{"compound": "Mo3NiB3", "space_group": "Cmcm, #63", "method": "r2SCAN", "calculated VBM–CBM gap [eV]": 0.0}
{"compound": "Sc4InSe6", "space_group": "Cmcm", "method": "r²SCAN+rVV10", "total magnetic moment per atom [Bohr magnetons per atom]": 0.0}
{"compound": "Ag2CdO4", "space_group": "I41/amd, #141", "method": "r2SCAN", "total magnetic moment per atom [Bohr magnetons per atom]": 0.0}
{"compound": "NH4PbCl3", "space_group": "Pnma, #62", "method": "r²SCAN+rVV10", "mean atomic volume [Å³/atom]": 16}
{"compound": "HoRh2Si2 (104)", "space_group": "I4/mmm, #139", "method": "r2SCAN", "specific surface energy [J/m2]": 1.8}
{"compound": "Er3Pd4Al4", "space_group": "Immm, #71", "method": "r2SCAN", "ΔEf [eV per atom]": -0.9}
{"compound": "perovskite sodium metaantimonate", "space_group": "Pnma, #62", "method": "r2SCAN", "calculated Eg (direct) [eV]": 2.12, "measured": "NaSbO3 (ilmenite, R-3): band gap 3.6 eV"}
{"compound": "Sr6In2O (211)", "space_group": "Fm-3m, #225", "method": "r2SCAN", "workfunction [eV]": 2.6}
{"compound": "Hf4NiGe4 (100)", "space_group": "C2/m, #12", "system": "without spin polarization", "method": "r2SCAN", "workfunction [eV]": 4.3}
{"compound": "Y4AgSe3", "space_group": "Cmmm", "method": "r²SCAN+rVV10", "remark": "another defect is cheaper", "lowest antisite pair formation energy [eV]": 5.40}
{"compound": "NaLuTi2O6", "space_group": "Pmn21, #31", "method": "derived from HSE06, and from the study of self-trapping (r²SCAN, with the carrier's self-interaction removed), with any spin-orbit correction", "calculated bandgap with any SOC correction, minus the depth of the hole polaron level [eV]": 2.53}
{"compound": "BaZrTe3", "space_group": "Pnma, #62", "method": "r²SCAN+rVV10", "mean atomic volume [Å³/atom]": 34}
{"compound": "Sc31HfAg32", "space_group": "Im-3m, #229", "method": "r2SCAN", "mean atomic volume [Å³/atom]": 20}
{"compound": "Pd3B (021)", "space_group": "Pnma, #62", "method": "r2SCAN", "workfunction [eV]": 4.8}
{"compound": "Bi2Te3", "space_group": "C2/m", "method": "r²SCAN+rVV10", "ΔEf [eV per atom]": -0.2, "measured": "Bi2Te3 (R-3m): formation enthalpy -77.4 kJ/mol (298 K)"}
{"compound": "Ag2CdGeTe3Se", "space_group": "P1", "method": "r2SCAN", "ΔEf [eV per atom]": -0.2}